Calculated properties

Calculations on a Nb5Te4(100)/Sr3SiO(100) stack with r²SCAN+rVV10 with HSE06 band edges (remark: this method failed a lab check: a barrier's change between two metals on one substrate) yield an electron barrier height of 0.75 eV and a hole barrier height of -0.06 eV.
Calculations on an a-GaNdO3 gate dielectric on InGaAs2 with r2SCAN (remark: a learned potential made the glass; this method failed its lab check) yield an insulator mass density ρ of 6.000 g/cc and an insulator ε∞ of 3.758.
Calculations on the SiO2/Si0.75Ge0.25(001) heterojunction with an interfacial Na interstitial (1.66×10¹⁴/cm²) with r2SCAN (remark: includes band bending; a lone dopant may differ; an idealized interface; this method failed its lab check) yield an electron potential energy step due to the dopant, SiO2 side minus Si0.75Ge0.25 side of -2.23 eV.
With r²SCAN+rVV10 with HSE06 band edges, we obtain for a Gd3NbO7(100)/CaCN2(01-12) stack (remark: 4f levels left out) a barrier height for holes going from Gd3NbO7 to CaCN2 of -0.94 eV and a barrier height for electrons going from CaCN2 to Gd3NbO7 of -1.54 eV.
With r²SCAN+rVV10, we obtain for P63/mmc TlInS2(0001) on C2/m Lu2Si2O7(110) an ideal work of separation of 0.27 J m⁻², a minimum distance across the interface d_min of 2.91 Å and an interface dipole potential of -0.27 eV.
Calculations on Zn(0001) on B-ended HfB2(0001) (aluminium diboride structure) with r²SCAN+rVV10 yield an ideal work of separation of 2.43 J m⁻², a metal–substrate work of adhesion Wa (not exceeding 2σ_metal) of 1.15 J m⁻², an equilibrium contact angle of 0 degrees and an interfacial distance of 2.05 Å.
Calculations on the Si(110)–ScSi interface, with interfacial B with r2SCAN yield a γ_int of 1.03 J m⁻².
With r²SCAN with hybrid band edges, we obtain for amorphous La0.9Ca0.1O1.45 on Si (remark: a learned potential made the glass; this method failed its lab check) a conduction-edge offset (La0.9Ca0.1O1.45 relative to Si) of 1.437 eV and a valence-edge offset (barrier for holes) of 2.209 eV.
With r²SCAN with HSE06 band edges, we obtain for a crystalline Ir3Zn electrode on a-Al2O3, interfacial oxygen 7 nm⁻² (remark: a learned potential made the glass; doubtful) a hole barrier height of 2.501 eV.
Calculations on a Ni(001) coating on Y2O3(110) with r²SCAN+rVV10 yield an interfacial distance of 1.92 Å.
With r²SCAN with HSE06 band edges, we obtain for the ZnO(10-10)–TaV2 interface (remark: this method failed its lab check) an electron barrier height of -0.19 eV and a hole barrier height of 2.69 eV.
With r²SCAN+rVV10, we obtain for the ThNi2(10-11)/AlInN2(010) [wurtzite (10-10)] interface a minimum distance across the interface d_min of 1.99 Å and an interface dipole potential of -0.51 eV.
With r²SCAN+rVV10, we obtain for the rhombohedral MoS2(0001)/CuBS2(110) interface an ideal work of separation of 0.27 J m⁻², a minimum distance across the interface d_min of 3.29 Å and an interface dipole potential of 0.13 eV.
Calculations on a crystalline Zr3WN4 electrode on a-ZrO2, interfacial oxygen 4.5 nm⁻² with r2SCAN (remark: a learned potential made the glass; this method failed its lab check) yield an effective workfunction Φ_eff of 4.019 eV.
With r2SCAN, we obtain for Te replacing Ge or Si at the interface between Ge and the Si(001) substrate (1.69×10¹⁴/cm²) an energy of the substitutional solute deep inside the Ge region, relative to the primary interface site of 0.12 eV.
Calculations on the junction between Zn0.125Cd0.875S0.625Te0.375 and Cd0.875Mg0.125Se on Cd0.875Mg0.125Se(001) with HSE06 + spin-orbit coupling yield a barrier height for electrons going from Zn0.125Cd0.875S0.625Te0.375 to Cd0.875Mg0.125Se of -0.139 eV, a barrier height for holes going from Zn0.125Cd0.875S0.625Te0.375 to Cd0.875Mg0.125Se of 0.443 eV, a calculated Eg(Zn0.125Cd0.875S0.625Te0.375) of 1.312 eV and a calculated Eg(Cd0.875Mg0.125Se) of 1.616 eV.
Calculations on Al0.5625Ga0.4375As0.6875P0.3125/Ge on Ge(110) with HSE06 + spin-orbit coupling (remark: this method failed a lab check: barrier for electrons) yield a barrier height for electrons going from Al0.5625Ga0.4375As0.6875P0.3125 to Ge of -0.207 eV.
With r²SCAN+rVV10, we obtain for an Ag(111) coating on HfSi(210) an ideal work of separation of 2.13 J m⁻², a metal–substrate work of adhesion Wa (not exceeding 2σ_metal) of 2.13 J m⁻², an equilibrium contact angle of 44 degrees and an interfacial distance of 2.04 Å.
Calculations on the single-layer WSSe (S side down)/Au(100) interface with r²SCAN+rVV10 with HSE06 band edges (remark: this method failed a lab check: a barrier's change between two contacts, against spectra) yield an electron barrier height of 0.678 eV and a hole barrier height of 1.252 eV.
Calculations on a TiAl3(001)/tetragonal GeO2(100) stack with r²SCAN+rVV10 with HSE06 band edges (remark: this method failed a lab check: a barrier's change between two metals on one substrate) yield an electron barrier height of -0.17 eV and a hole barrier height of 3.92 eV.
Calculations on the InP(100)–Ni3Sn4 interface with r2SCAN yield a γ_int of 0.90 J m⁻².
Calculations on the ScPt(110)/La2Si2O7(011) interface with r²SCAN+rVV10 (remark: this method failed a lab check: work of separation) yield an ideal work of separation of 1.30 J m⁻².
When AlN (zinc blende, F-43m) is measured, the electronic permittivity is 4.2. Calculations on AlN (space group P63mc) with r2SCAN (remark: a coarse k-mesh leaves it low) yield an ion-clamped dielectric constant of 4.2.
Calculations on Fm-3m PtSn2(111) on P-4m2 InGaP2(100) [zincblende (110)] with r²SCAN+rVV10 yield a minimum distance across the interface d_min of 2.55 Å and an interface dipole potential of -0.39 eV.
With r²SCAN+rVV10 with HSE06 band edges, we obtain for the single-layer WSSe (S side down)/Ti(11-20) interface (remark: the sheet didn't stay whole; this method failed a lab check: a barrier's change between two contacts, against spectra) an electron barrier height of 0.849 eV and a hole barrier height of 1.081 eV.
Calculations on a TiN(001) coating on Nb2O5(111) with r²SCAN+rVV10 (remark: this method failed its lab check) yield an ideal work of separation of 1.42 J m⁻², a metal–substrate work of adhesion Wa (not exceeding 2σ_metal) of 1.42 J m⁻² and an equilibrium contact angle of 102 degrees.
With r²SCAN+rVV10 with HSE06 band edges, we obtain for a Zn2SnO4(101) [spinel (111)]/MgSiAs2(100) stack a barrier height for holes going from Zn2SnO4 to MgSiAs2 of -2.59 eV and a barrier height for electrons going from MgSiAs2 to Zn2SnO4 of -1.53 eV.
Calculations on Pnma Sr3SiO(100) on Fm-3m ZrO2(110) with r²SCAN+rVV10 yield an ideal work of separation of 1.11 J m⁻², a minimum distance across the interface d_min of 2.38 Å and an interface dipole potential of -0.44 eV.
Calculations on the junction between Al0.25Ga0.75As0.5625P0.1875Sb0.25 and Ge on Ge(110) with HSE06 + spin-orbit coupling yield a barrier height for holes going from Al0.25Ga0.75As0.5625P0.1875Sb0.25 to Ge of -0.419 eV, a calculated Eg(Al0.25Ga0.75As0.5625P0.1875Sb0.25) of 1.379 eV and a calculated Eg(Ge) of 0.716 eV.
With r²SCAN+rVV10, we obtain for a W(110) coating on baddeleyite-structured HfO2(001) (remark: this method failed a lab check: a work of adhesion's change between two substrates) an ideal work of separation of 2.19 J m⁻², a metal–substrate work of adhesion Wa (not exceeding 2σ_metal) of 2.19 J m⁻² and an equilibrium contact angle of 116 degrees.
Calculations on an a-Si0.8Ca0.2O1.8 gate dielectric on 4H-SiC with dielectric-dependent PBE0 (remark: a learned potential made the glass) yield a calculated band gap of the dielectric of 8.372 eV.
Calculations on amorphous SiO2/largely crystalline HfO2 with an oxide layer of 50% Sr and 50% Y with r²SCAN with HSE06's opening (remark: a learned potential made the glass) yield a calculated bandgap (slab calculation) of 4.826 eV.